DFT results

wurtzite aluminium nitride, Sc_{Al}–Si_{Al} pair, charge -1, C1 symmetry, atom: the defect's Si, with 3 N, 1 Al and 1 Sc as neighbours
functional: DFT (r2SCAN)
on-site IFC along the stiffest principal axis (rest of the lattice fixed): 31.1 eV/Å²
self-force constant along the middle principal axis with the rest of the lattice frozen: 25.5 eV/Å²
smallest eigenvalue of the on-site force-constant matrix with all other atoms held fixed: 11.8 eV/Å²

germanium-I, C_{Ge}–N_{Ge} pair, at the measured lattice, charge 0, C3v symmetry, atom: the defect's N, with 3 Ge as neighbours
functional: DFT (r2SCAN)
remark: the cell may be too small
on-site IFC along the stiffest principal axis (rest of the lattice fixed): 14.9 eV/Å²
self-force constant along the middle principal axis with the rest of the lattice frozen: 14.8 eV/Å²
smallest eigenvalue of the on-site force-constant matrix with all other atoms held fixed: 3.13 eV/Å²